tetragonal Nb3Si (100)/hexagonal Na3Sb (10-11) interface / r²SCAN+rVV10 / shortest nearest-neighbour distance across the interface 2.75 angstrom / potential step due to the interface dipole 1.87 eV
perovskite Ti3AlC (100)/cubic InAs (110) interface / r²SCAN+rVV10 (remark: this method failed a lab check: work of separation) / ideal work of separation (W_sep) 1.83 J/m^2
V3Si on AlN(000-1) / r²SCAN with HSE06 band edges (remark: this method failed its lab check) / n-type SBH 2.43 eV / p-type SBH 3.18 eV
As (0001)/single-layer MoS2 junction / r²SCAN+rVV10 with HSE06 band edges (remark: this method failed a lab check: a barrier's change between two contacts, against spectra) / n-type SBH 0.245 eV / p-type SBH 1.833 eV
orthorhombic PbBr2 (100) deposited on CaFe2O4-type SrIn2O4 (001) / r²SCAN+rVV10 with HSE06 band edges / band offset VBM(film) − VBM(substrate) 0.04 eV
Bi in place of Si at the interface of GaP on Si(001), 1.69×10¹⁴ per cm² / HSE06 / segregation energy relative to bulk silicon 0.04 eV
W3Ti on amorphous Al2O3 / r²SCAN (remark: a learned potential made the glass; this method failed a lab check: effective work function on HfO₂) / gate electrode EWF 3.979 eV
ZnSe/GaSb0.0625As0.9375 on GaAs(110) / HSE06 + SOC (remark: this method failed a lab check: barrier for electrons) / band offset CBM(second layer) − CBM(first layer) -0.096 eV